Simulation summary

compound  system  functional  remark  result
gas-phase ligand exchange Rh(EtCp)(cod) + AlCl3 → Rh(cod)Cl + Al(EtCp)Cl2  cod: 1,5-cyclooctadiene  PW6B95-D3(BJ)//ωB97X-D3(BJ)  not checked against measurements  enthalpy of the singlet transition state for step 1 of 2 relative to the separated reactants at 298 K -21.5 kJ mol⁻¹
the gas-phase insertion SiH2I2 + GeH2 → GeH3SiHI2  -  PW6B95-D3(BJ)//ωB97X-D3(BJ)  the same calculation in ωB97M-V missed its lab check on activation energies; part of the path wasn't followed, so the barrier may be higher  ΔH‡(298 K) from separated reactants on the singlet surface -33.4 kJ mol⁻¹